Calculations on tetragonal FeRh2Pt (I-4m2, #119) with DFT (r2SCAN) yield an average interband ε₂ between 800 and 2500 nm of 67.

With DFT (r2SCAN), we obtain for orthorhombic NaNiUSe3 (Cmcm, #63) a magnitude of the Ni spin magnetic moment with spin-orbit coupling of 0.80 μ_B, a magnitude of the U spin magnetic moment with spin-orbit coupling of 1.81 μ_B and a net spin moment with SOC of 0.91 μB per formula unit.

With DFT (r2SCAN), we obtain for ZrRhPtIn (I-4m2) an absorption cross section per unit volume of a small sphere in water from 400 to 700 nm of 11 μm²/μm³ and an absorption cross section per unit volume of a small sphere in water from 700 to 1350 nm of 3.9 μm²/μm³.

Calculations on tetragonal Hf2Pt9Au (P4/mmm, #123) with DFT (r2SCAN) yield an occupation n_5d per Hf atom of 2.9, a normalized first moment of the occupied Hf 5d projected density of states about EF of -3.86 eV, an occupation n_5d per Pt atom of 9.0, a normalized first moment of the occupied Pt 5d projected density of states about EF of -3.42 eV, an occupation n_5d per Au atom of 9.7 and a normalized first moment of the occupied Au 5d projected density of states about EF of -4.18 eV.

Calculations on Pd3Ag4 (Immm) with DFT (r2SCAN) yield an Im ε_inter at ħω = 0.5 eV of 13, an Im ε_inter at ħω = 0.75 eV of 19, an Im ε_inter at ħω = 1 eV of 22, an Im ε_inter at ħω = 1.25 eV of 21, an Im ε_inter at ħω = 1.5 eV of 17 and an Im ε_inter at ħω = 2 eV of 13.

Calculations on monoclinic K3Al2P3 (P21/m, #11) with r2SCAN+rVV10 yield a volume per atom of 25.2 A^3/atom.

With r2SCAN+rVV10, we obtain for monoclinic C4H6S3 (P21/c, #14) a calculated smallest direct gap of 2.57 eV.

Calculations on C16H15N3O2S (P-1) with r2SCAN+rVV10 yield a volume per atom of 9.7 A^3/atom.

With r2SCAN+rVV10, we obtain for monoclinic C14H12CoN4O2 (C2/c, #15) a formation energy per atom of -0.14 eV per atom.

Calculations on rhombohedral ThZnAsN (R-3m, #166) with r2SCAN+SOC yield a magnitude of the valence-band spin splitting of 0.00 meV, a spin-splitting parameter α of the valence band of 0.00 eV Å, a conduction-band spin splitting of 0.00 meV and a linear spin-splitting coefficient of the conduction band of 0.00 eV Å.

Calculations on tetragonal BaAg2O4 (I41/a, #88) with DFT (r2SCAN) yield a mh (∥ ab) of 6.3 mₑ and a hole effective mass along [001] of 4.9 mₑ.

With DFT (r2SCAN), we obtain for cubic Zr2TiV (Fm-3m, #225) a free-carrier plasma energy without interband screening of 4.05 eV, a lowest bulk plasmon energy of 9.55 eV, a solar absorptance αs (opaque) of 47 %, a light transmittance τv of a 10 nm layer of 30 % and an average interband ε₂ between 800 and 2500 nm of 24.